DFT results

Within optB88-vdW//rev-vdW-DF2, the reaction Mo(CH2CHCH2)Cp(CO)2* → Mo(cyclo[CCHCHCHCH])(CH2CHCH2)(CO)2* + H* on Mo(321) precovered with 6.6 CO per nm² (1.67 nm² cell) (remark: the same calculation in rev-vdW-DF2 missed its lab check on clean surfaces' barriers; the barrier may be far too high, as the path may not begin at the reactant's lowest pose; the barrier may be too low, as DFT didn't follow the whole path; any barrier to entering the layer is left out) is found to have an ETS relative to the gas-phase reactant of -2.02 eV.
the reaction Ru(CO)4* → Ru(CO)3* + CO* on Ru(0001) precovered with 9.8 H per nm² (1.02 nm² cell) was studied in r2SCAN+rVV10//rev-vdW-DF2 (remark: the same calculation in rev-vdW-DF2 missed its lab check on clean surfaces' barriers), where its ETS relative to the gas-phase reactant equals -3.82 eV.